Calculations on MoOCl₃* + AlH₂* → AlH₂Cl* + MoOCl₂* on Mo(110) with rev-vdW-DF2 (remark: this method puts whole depositions too far uphill) yield a reaction energy for separately adsorbed reactants and products of -0.14 eV.
With rev-vdW-DF2, we obtain for the reaction CHNHC* → CHNC* + H* on Ru(10-11) (remark: not checked against measurements) a reaction energy for separately adsorbed reactants and products of -0.07 eV.
With rev-vdW-DF2//r2SCAN+rVV10, we obtain for the reaction O-H* + RuCpEt(CO)2 → O-RuEt(CO)2* + CpH (RuCpEt(CO)2 = dicarbonyl(cyclopentadienyl)(ethyl)ruthenium) at a full inhibitor layer of (dimethylamino)trimethylsilane (bound by SiMe3(NMe2) + H* → SiC3H9* + C2H7N; 2.8 per nm²) on non-crystalline SiO₂ with 4.1 surface OH groups per square nanometer (A = 1.45 nm² per cell) (remark: not checked against measurements; one patch of a glass that a learned potential made; the separated products may be too high; the slab has a lower form) an E(separated products) − E(separated reactants) of 2.73 eV.
With optB88-vdW//rev-vdW-DF2, we obtain for Al(CH₃)₃* + RhCl(CO)₂* → Al(CH₃)₃Cl* + Rh(CO)₂* on Rh(211) (remark: this method puts whole depositions too far uphill; a pose with a barely broken bond is lower) a reaction energy for separately adsorbed reactants and products of 0.61 eV.